At the r2SCAN+rVV10 level, orthorhombic CsGdMnSe3 (Cmcm, #63) shows a rate of change of the band gap with pressure of -36.0 meV/GPa, a calculated volumetric deformation potential of the energy gap of 0.93 eV, a calculated slope of the minimum direct gap vs. ln(V/V_0) of 0.89 eV, a logarithmic derivative of the magnetic moment with respect to volume of 0.03 and a K of 25.8 GPa.